First-principles data

Task: estimate the rev-vdW-DF2//r²SCAN+rVV10 result for the reaction HfCl4 → HfCl3* + Cl* at a full inhibitor layer of octylphosphonic acid (bound by OctPO3H2 + OH* → PC8H17O3* + H* + H2O; 5.0 per nm²) on non-crystalline HfO2 with 6.7 surface OH groups per square nanometer (1.19 nm² cell) (remark: not checked against measurements; from a constrained structure, not a true saddle; one patch of a glass that a learned potential made; the reference layer relaxed to a lower form).
Answer: apparent barrier (transition state vs. separated reactants) 3.52 eV, Ea from the adsorbed state 3.84 eV and transition-state energy difference between the inhibited and uninhibited surfaces (inhibited − uninhibited, each at its best site) 5.28 eV

Task: estimate the r²SCAN+rVV10 result for the reaction O-H* + MoOCl4 → O-MoOCl3* + HCl on hydroxylated rutile SnO2(110) surface, terminal OH density 4.7 nm⁻² and bridging OH density 4.7 nm⁻² (1.29 nm² cell) (remark: this method missed its lab check on barriers; a higher saddle may lie on the way; a lower path may exist; other bonds change too; sensitive to the slab's thickness; the products lie above the transition state; the saddle covers only an earlier part of the step; the saddle covers only part of the step; the saddle may be that of another motion).
Answer: largest barrier from a minimum on the path itself 0.27 eV

Q: What does transition-state theory on optB88-vdW//r²SCAN+rVV10 give for the reaction [C6H5N]H* + MoCl5 → [C6H5N]MoCl4* + HCl at a full inhibitor layer of aniline (bound by aniline + OH* → C6H6N* + H2O; 4.9 per nm²) on hydroxylated wz-ZnO(0001) slab with a bridging OH surface density of 5.6 nm⁻² (1.44 nm² cell, gas at 10 Pa) (remark: not checked against measurements; from a constrained structure, not a true saddle; the adsorbed precursor is ionized, so this holds only at about one per cell; the polar slab has an unscreened field; with estimated vibrations)?
A: The Arrhenius activation energy for reaction from the adsorbed state (400 °C) is 4.51 eV and the decadic logarithm of the rate coefficient in s⁻¹ for reaction out of the adsorbed state at 400 °C is -21.7.

Q: What does transition-state theory on ωB97M-V//r²SCAN+rVV10 give for H2 adsorbed on Si(100)-(2×1), with one H on each dimer atom, carrying the product of Si-H* + MoCp2H2 → Si-MoH2(C5H5)* + CpH (1.18 nm² cell) (remark: not checked against measurements; the precursor's own reaction is doubtful)?
A: The common logarithm of k_des in s⁻¹ for the molecularly adsorbed species leaving intact at 150 °C is 11.6, the common logarithm of k_des in s⁻¹ for the molecularly adsorbed species leaving intact at 250 °C is 11.6, the common logarithm of k_des in s⁻¹ for the molecularly adsorbed species leaving intact at 350 °C is 11.5 and the common logarithm of k_des in s⁻¹ for the molecularly adsorbed species leaving intact at 450 °C is 11.4.

Q: What does transition-state theory on r²SCAN+rVV10 give for the reaction O-H* + Ru(EtCp)2 → O-Ru(EtCp)* + EtCpH (Ru(EtCp)2 = bis(ethylcyclopentadienyl)ruthenium) at a full inhibitor layer of bis(dimethylamino)dimethylsilane (bound by SiMe2(NMe2)2 + H* → SiC4H12N* + C2H7N; 2.1 per nm²), less one molecule per cell, on non-crystalline SiO2 with 4.1 surface OH groups per square nanometer (1.45 nm² cell, gas at 10 Pa) (remark: not checked against measurements; one patch of a glass that a learned potential made; the reference layer relaxed to a lower form; the slab has a lower form; with estimated vibrations)?
A: The log10 of the net rate per site in s⁻¹ at 150 °C, for this reaction in the absence of competing ones is -21.1, the log10 of the net rate per site in s⁻¹ at 250 °C, for this reaction in the absence of competing ones is -16.6 and the log10 of the net rate per site in s⁻¹ at 350 °C, for this reaction in the absence of competing ones is -14.2.

Task: estimate the rev-vdW-DF2//r²SCAN+rVV10 result for the reaction [C6H5O]* + Hf(NMe2)4 → NMe2* + [C6H5O]Hf(NMe2)3* (Hf(NMe2)4 = tetrakis(dimethylamido)hafnium) at a full inhibitor layer of phenol (bound by phenol → C6H5O* + ½ H2; 2.5 per nm²), less one molecule per cell, on bare ruthenium(0001) (1.57 nm² cell) (remark: not checked against measurements).
Answer: final-state energy with products adsorbed, relative to reactants at infinite separation -1.81 eV

Q: What does HSE06-D3(BJ)//r²SCAN+rVV10 give for the reaction F* + MoCl5 → Cl* + MoFCl4 on fluorine-functionalized amorphous Al2O3 at a coverage of 7.2 F/nm² (1.11 nm² cell) (remark: not checked against measurements; one patch of a glass that a learned potential made; other bonds change too; the slab has a lower form)?
A: The final-state energy with products adsorbed, relative to reactants at infinite separation is -1.68 eV, the ΔE_rxn (separated reactants → separated products) is 1.29 eV and the energy cost of desorbing the volatile by-product is 2.98 eV.

Q: What does transition-state theory on rev-vdW-DF2//r²SCAN+rVV10 give for the reaction RuO4 → RuO3* + O* at a full inhibitor layer of methanesulfonic acid (bound by MeSO3H → CH3SO3* + ½ H2; 5.6 per nm²) on clean (100)-oriented TiN surface (1.78 nm² cell, gas at 10 Pa) (remark: not checked against measurements; from a constrained structure, not a true saddle; its electronic state is in doubt; the adsorbed precursor is ionized, so this holds only at about one per cell; with estimated vibrations)?
A: The decadic logarithm of the rate coefficient in s⁻¹ for reaction out of the adsorbed state at 250 °C is -32.0.

Q: What does transition-state theory on optB88-vdW//r²SCAN+rVV10 give for the reaction O-H* + HfCl4 → O-HfCl3* + HCl at a full inhibitor layer of ethanol (bound by EtOH + OH* → C2H5O* + H2O; 3.4 per nm²), less one molecule per cell, on native oxide of molybdenum, modeled as amorphous MoO3 with 4.1 OH per nm² (1.46 nm² cell, gas at 10 Pa) (remark: not checked against measurements; from a constrained structure, not a true saddle; one patch of a glass that a learned potential made; the products lie above the transition state; with estimated vibrations)?
A: The log10 of the net rate per site in s⁻¹ at 150 °C, for this reaction in the absence of competing ones is 0.1, the log10 of the net rate per site in s⁻¹ at 250 °C, for this reaction in the absence of competing ones is 3.1 and the log10 of the net rate per site in s⁻¹ at 350 °C, for this reaction in the absence of competing ones is 3.9.

Task: estimate the transition-state theory on rev-vdW-DF2//r²SCAN+rVV10 result for the reaction MoCl5 → MoCl5* (between the inhibitors) at a full inhibitor layer of hexanethiol (bound by HexSH → C6H13S* + ½ H2; 5.9 per nm²), less one molecule per cell, on bare molybdenum(110) (1.54 nm² cell, gas at 10 Pa) (remark: not checked against measurements; from a constrained structure, not a true saddle; its electronic state is in doubt; the inhibitors move aside, over an unknown barrier; the reference layer relaxed to a lower form; the top may be a constrained point on the way into the layer; with estimated vibrations).
Answer: log10 of the reverse rate constant in s⁻¹ at 400 °C -10.4

Q: What does ωB97M-V//r²SCAN+rVV10 give for H2 adsorbed on amorphous Si3N4 with 4.3 NH2 and 4.3 NH per nm², carrying the product of N-H* + Ru(acac)2(CO)2 → N-Ru(acac)(CO)2* + Hacac (2.33 nm² cell) (remark: not checked against measurements; one patch of a glass that a learned potential made; the precursor's own reaction is doubtful; the slab has a lower form)?
A: The non-dissociative adsorption energy (negative if bound) is -0.63 eV.

Q: What does transition-state theory on rev-vdW-DF2//r²SCAN+rVV10 give for the reaction Mo(cht)(CO)3 → Mo(cht)(CO)2* + CO (Mo(cht)(CO)3 = tricarbonyl(cycloheptatriene)molybdenum) on hydroxylated monoclinic ZrO2(-111), with 4.5 bridging OH per nm² (1.33 nm² cell, gas at 10 Pa) (remark: this method missed its lab check on sticking probabilities; a lower, reacted state exists; includes a rearrangement of the surface; the saddle may be that of another motion; with estimated vibrations)?
A: The log10 of the net rate per site in s⁻¹ at 150 °C, for this reaction in the absence of competing ones is -15.6, the log10 of the net rate per site in s⁻¹ at 250 °C, for this reaction in the absence of competing ones is -13.0, the log10 of the net rate per site in s⁻¹ at 350 °C, for this reaction in the absence of competing ones is -11.2 and the log10 of the net rate per site in s⁻¹ at 450 °C, for this reaction in the absence of competing ones is -9.9.

Task: estimate the transition-state theory on optB88-vdW//r²SCAN+rVV10 result for HfCl4 adsorbed on a full inhibitor layer of bis(dimethylamino)dimethylsilane (bound by SiMe2(NMe2)2 + H* → SiC4H12N* + C2H7N; 1.4 per nm²), less one molecule per cell, on Cu2O(100) with 5.6 bridging OH per nm² (a model of copper's native oxide) (1.43 nm² cell, gas at 10 Pa) (remark: not checked against measurements; with estimated vibrations).
Answer: base-10 logarithm of the equilibrium fractional coverage of the intact adsorbate at 250 °C, without reactions 0.0

Task: estimate the transition-state theory on HSE06-D3(BJ)//r²SCAN+rVV10 result for the reaction Ru(chd)(CO)2* + H2 → Ru(chd)(CO)2(H2) (which leaves the surface) on a-Ta2O5 (4.7 OH nm⁻²) bearing Ru(chd)(CO)2* from Ru(chd)(CO)3 → Ru(chd)(CO)2* + CO (1.27 nm² cell, gas at 10 Pa) (remark: not checked against measurements; one patch of a glass that a learned potential made; the precursor's own reaction is doubtful; the saddle may be that of another motion; the slab has a lower form).
Answer: log10 of the net rate per site in s⁻¹ at 150 °C, for this reaction in the absence of competing ones -2.2, log10 of the net rate per site in s⁻¹ at 250 °C, for this reaction in the absence of competing ones -0.7, log10 of the net rate per site in s⁻¹ at 350 °C, for this reaction in the absence of competing ones 0.2 and log10 of the net rate per site in s⁻¹ at 450 °C, for this reaction in the absence of competing ones 0.9

Q: What does transition-state theory on r²SCAN+rVV10 (no better than guessing on published processes) give for the initial uptake of bis(1-dimethylamino-2-propoxo)copper with no inhibitor on bare TiN(100) versus amorphous Si3N4 with 4.3 NH2 and 4.3 NH per nm² (precursor at 10 Pa) (remark: this method missed its lab check on sticking probabilities; first steps on ideal surfaces, not a film's selectivity; one patch of a glass that a learned potential made; the limits are for a further step that takes 1 s or no time; the slab has a lower form; this approach missed its lab check on selectivity; uptake on TiN(100) may be too high)?
A: The lower-bound log₁₀ uptake-rate ratio, TiN(100)/Si3N4, at 150 °C is 0.0 and the upper bound of the log10 uptake-rate ratio of TiN(100) to Si3N4 at 150 °C is 2.6.

Task: estimate the r²SCAN+rVV10 result for the reaction [C6H5N]H* + Hf(NMe2)4 → [C6H5N]Hf(NMe2)3* + HNMe2 (Hf(NMe2)4 = tetrakis(dimethylamido)hafnium) at a full inhibitor layer of aniline (bound by aniline → C6H6N* + ½ H2; 2.7 per nm²) on bare tungsten(110) (1.48 nm² cell) (remark: not checked against measurements).
Answer: apparent barrier (transition state vs. separated reactants) -0.02 eV, Ea from the adsorbed state 0.95 eV, final-state energy with products adsorbed, relative to reactants at infinite separation -1.01 eV and ΔE_rxn (separated reactants → separated products) -0.62 eV

Q: What does transition-state theory on rev-vdW-DF2//r²SCAN+rVV10 give for the reaction [C4H9S]* + Ru(EtCp)2 → EtCp* + [C4H9S]Ru(EtCp) (Ru(EtCp)2 = bis(ethylcyclopentadienyl)ruthenium) at a full inhibitor layer of butanethiol (bound by BuSH → C4H9S* + ½ H2; 7.0 per nm²), less one molecule per cell, on bare rhodium(111) (0.99 nm² cell, gas at 10 Pa) (remark: not checked against measurements; an inhibitor lifts off the surface, over an unknown barrier; from a constrained structure, not a true saddle; its electronic state is in doubt; r2SCAN+rVV10's magnetism here may be an artefact; the reference layer relaxed to a lower form; with estimated vibrations)?
A: The decadic logarithm of the rate coefficient in s⁻¹ for reaction out of the adsorbed state at 250 °C is -55.6.

Q: What does transition-state theory on ωB97M-V//r²SCAN+rVV10 give for the reaction Ge-H* + SiH3Cl → Ge-Cl* + SiH4 on Si0.5Ge0.5(100)-2×1 surface with one hydrogen atom bonded to each end of every dimer (1.22 nm² cell, gas at 10 Pa) (remark: not checked against measurements; one random arrangement of the alloy)?
A: The log10 of the desorption rate constant of the gaseous product in s⁻¹ at 250 °C is 12.9.

Q: What does transition-state theory on optB88-vdW//r²SCAN+rVV10 give for HfCl4 adsorbed on a full inhibitor layer of (dimethylamino)trimethylsilane (bound by SiMe3(NMe2) + H* → SiC3H9* + C2H7N; 2.8 per nm²) on wurtzite CoO(0001) with 5.7 bridging OH per nm² (a model of cobalt's native oxide) (1.40 nm² cell) (remark: not checked against measurements; this method nearly closes the oxide's gap; with estimated vibrations)?
A: The common logarithm of k_des in s⁻¹ for the molecularly adsorbed species leaving intact at 150 °C is 12.5.

Q: What does transition-state theory on optB88-vdW//r²SCAN+rVV10 give for HfCl4 adsorbed on bare β-Mo2N(001) (1.44 nm² cell) (remark: not checked against measurements; its electronic state is in doubt; r2SCAN+rVV10's magnetism here may be an artefact; the slab has a lower form)?
A: The kB T² d ln k_des/dT for molecular desorption at 250 °C is 3.41 eV, the common logarithm of k_des in s⁻¹ for the molecularly adsorbed species leaving intact at 150 °C is -22.2, the common logarithm of k_des in s⁻¹ for the molecularly adsorbed species leaving intact at 250 °C is -14.4, the common logarithm of k_des in s⁻¹ for the molecularly adsorbed species leaving intact at 350 °C is -9.1 and the common logarithm of k_des in s⁻¹ for the molecularly adsorbed species leaving intact at 450 °C is -5.4.

Q: What does transition-state theory on rev-vdW-DF2//r²SCAN+rVV10 give for the reaction HfCl4 → HfCl3* + Cl* at a full inhibitor layer of aniline (bound by aniline + OH* → C6H6N* + H2O; 3.3 per nm²), less one molecule per cell, on hydroxylated hexagonal La2O3(0001) (10.0 OH/nm²) (1.20 nm² cell, gas at 10 Pa) (remark: not checked against measurements; from a constrained structure, not a true saddle; other bonds change too; the inhibitors move aside, over an unknown barrier; the slab has a lower form; the surface has many forms, and lower ones may exist; with estimated vibrations)?
A: The log10 of the net rate per site in s⁻¹ at 150 °C, for this reaction in the absence of competing ones is 4.1, the log10 of the net rate per site in s⁻¹ at 250 °C, for this reaction in the absence of competing ones is 3.3 and the log10 of the net rate per site in s⁻¹ at 350 °C, for this reaction in the absence of competing ones is 0.6.

Task: estimate the transition-state theory on r²SCAN+rVV10 result for the reaction [C5H14NSi]* + HfCl4 → Cl* + [C5H14NSi]HfCl3* at a full inhibitor layer of (dimethylamino)trimethylsilane (bound by SiMe3(NMe2) → SiC5H14N* + ½ H2; 1.9 per nm²) on bare iridium(111) (1.59 nm² cell, gas at 10 Pa) (remark: not checked against measurements; a higher saddle may lie on the way; an unconfirmed saddle; with estimated vibrations).
Answer: log10 of the frequency factor for reaction of the adsorbed molecule in s⁻¹ at 250 °C 13.1 and log10 of the gross forward rate per site in s⁻¹ at 250 °C, not corrected for the reverse reaction 4.1

Task: estimate the r²SCAN+rVV10 result for the reaction Ru(tmm)(CO)3 → Ru(tmm)(CO)2* + CO* (Ru(tmm)(CO)3 = tricarbonyl(trimethylenemethane)ruthenium) at a full inhibitor layer of aniline (bound by aniline → C6H6N* + H*; 3.6 per nm²) on pristine Si–Co–Si trilayer-terminated CoSi2(111) (1.10 nm² cell) (remark: not checked against measurements; a structure isn't fully relaxed; from a constrained structure, not a true saddle; the true top may be higher).
Answer: apparent barrier (transition state vs. separated reactants) 1.40 eV, Ea from the adsorbed state 2.02 eV and transition-state energy difference between the inhibited and uninhibited surfaces (inhibited − uninhibited, each at its best site) 3.39 eV